We ran rVV10 on a two-dimensional crystal of monoclinic VCdI$_{4}$ (C2/m) (1 layer) and found that its net magnetic moment μ is 0.50 μ_B/atom.
We ran MS1 on cubic MnCu$_{3}$N (Pm-3m) and found that its net magnetic moment μ is 0.89 μ_B/atom.
When orthorhombic MnZn$_{2}$N$_{3}$ (Cmc2$_{1}$) is calculated with WC (remark: not the ground state), the net magnetic moment μ is 0.30 μ_B/atom.
When the (100) surface of CoPdNi (C2/m) (21.3 Å film) is calculated with HISS, the net magnetic moment μ is 1.12 μ_B/atom.
We ran DFT (LDA) on rhombohedral CuPd$_{4}$O$_{8}$ (R3m) and found that its net magnetic moment μ is 0.00 μ_B/atom.
We ran DFT (r2SCAN) on the (110) surface of ScZrRuCo (P4mm) (4.5 Å film) and found that its net magnetic moment μ is 0.05 μ_B/atom.
When the (100) facet of tetragonal BaMnP (P4/nmm) (5.7 Å film) is calculated with DFT-PBEsol, the net magnetic moment μ is 0.58 μ_B/atom.
When the (10-10) facet of trigonal CoPdSn$_{2}$ (P-3m1) (3.4 Å film) is calculated with DFT (r2SCAN), the net magnetic moment μ is 0.44 μ_B/atom.
We ran TM on a (001)-oriented film of Hf$_{2}$CoNi$_{6}$ (about 12 Å thick (on the ordered crystal's own axes), with Pt for the outermost Ni) and found that its net magnetic moment μ is 0.20 μ_B/atom.
We ran r²SCAN+rVV10 on the (11-20) facet of rhombohedral CoPt$_{2}$Ni$_{4}$ (R3m) (5.2 Å film) and found that its net magnetic moment μ is 0.88 μ_B/atom.
We ran hybrid DFT (HSE06) on tetragonal Sr$_{2}$Cu$_{2}$CoO$_{2}$S$_{2}$ (I4/mmm) and found that its net magnetic moment μ is 0.33 μ_B/atom.
We ran HSE06+D3(BJ) on a two-dimensional crystal of monoclinic NpSe$_{3}$ (P2$_{1}$/m) (1 layer) and found that its net magnetic moment μ is 0.75 μ_B/atom.
We ran DFT-PBEsol on cubic ZrCoNiIn (F-43m) and found that its net magnetic moment μ is 0.20 μ_B/atom.
We ran DFT-PBEsol on a (110)-oriented film of Fe$_{4}$Ge (about 9 Å thick, with Co for the outermost Fe) and found that its net magnetic moment μ is 1.64 μ_B/atom.
We ran DFT (r2SCAN) on orthorhombic WCo$_{7}$Rh (Imm2) and found that its net magnetic moment μ is 1.24 μ_B/atom.
When orthorhombic Ta$_{3}$Nb$_{2}$Fe (Cmmm) is calculated with HSEsol, the net magnetic moment μ is 0.17 μ_B/atom.
We ran hybrid DFT (HSE06) on Cs2MoOCl5 (I4mm) and found that its net magnetic moment μ is 0.11 μ_B/atom.
When PrRh2Si2 (I4/mmm) is calculated with DFT-PBEsol, the net magnetic moment μ is 0.41 μ_B/atom.
We ran rMS-RPBEl on tetragonal La$_{4}$Al$_{3}$FeC$_{4}$N$_{4}$ (I-42m) and found that its net magnetic moment μ is 0.11 μ_B/atom.
We ran DFT-PBEsol on orthorhombic Ni$_{5}$Ge (Cmmm) and found that its net magnetic moment μ is 0.12 μ_B/atom.
We ran DFT-PBEsol on the (100) facet of tetragonal CrCo$_{3}$ (I4/mmm) (5.2 Å film) (remark: doubtful) and found that its net magnetic moment μ is 0.95 μ_B/atom.
We ran DFT (r2SCAN) on the (110) facet of tetragonal IrNiO$_{4}$ (I4$_{1}$md) (4.4 Å film) (remark: doubtful: the cell isn't fully relaxed) and found that its net magnetic moment μ is 0.50 μ_B/atom.
We ran DFT (r2SCAN) on orthorhombic Fe$_{3}$InSn$_{2}$ (Cmmm) (remark: not the ground state) and found that its net magnetic moment μ is 1.11 μ_B/atom.
We ran r²SCAN+SOC on rhombohedral InGaCrAlO$_{6}$ (R3) and found that its net magnetic moment μ is 0.30 μ_B/atom.
We ran OFR2 on tetragonal CoPd$_{8}$ (I4/mmm) and found that its net magnetic moment μ is 0.51 μ_B/atom.
We ran mBEEF on orthorhombic CrIr$_{5}$ (Cmmm) and found that its net magnetic moment μ is 0.20 μ_B/atom.
We ran LDA+U on the (001) facet of monoclinic CoI$_{2}$O$_{6}$ (P2$_{1}$) (9.3 Å film) and found that its net magnetic moment μ is 0.33 μ_B/atom.
We ran r²SCAN+rVV10 on the (11-20) facet of trigonal Co$_{3}$PdNi$_{2}$ (P3m1) (5.1 Å film) and found that its net magnetic moment μ is 1.31 μ_B/atom.
When orthorhombic MnMoPtNi (Pmmm) is calculated with vdW-DF2 (remark: doubtful), the net magnetic moment μ is 0.26 μ_B/atom.
We ran DFT-PBEsol on the (010) surface of Ti2CrCN2 (Immm) (8.3 Å film) and found that its net magnetic moment μ is 0.36 μ_B/atom.
When orthorhombic ErZn$_{2}$ (Imma) is calculated with hybrid DFT (HSE06), the net magnetic moment μ is 1.04 μ_B/atom.
When a (110) film of MgNbCo2 (about 11 Å thick) is calculated with HSEsol, the net magnetic moment μ is 0.45 μ_B/atom.